[r2SCAN+rVV10] ScSe5 (Cmcm, No. 63): elastic modulus c44 = 3.4 GPa, elastic modulus c55 = 3.1 GPa, elastic modulus c66 = 5.2 GPa
[r²SCAN] Fe7Ni (Im-3m, No. 229): elastic modulus c11 = 282 GPa, elastic modulus c12 = 148 GPa, elastic modulus c44 = 111 GPa